Simulation summary

Crystal	Symmetry	Theory	Extinction ratio of the wire-grid polariser at a wavelength of 365 nm [dB]	WGP transmittance at 365 nm [%]
Ruddlesden-Popper Sr3Cr2O7	-	Meep, on r²SCAN+U with the gap of HSE06	6.2	83
Sr3Ir2O7	P2/c, no. 13	Meep, on r²SCAN with the gap of HSE06	14.0	70
cobalt monoboride (CoB)	Pnma, no. 62	Meep, on r²SCAN	22.0	66
NbSe5	Cmcm, no. 63	Meep, on r²SCAN	21.0	69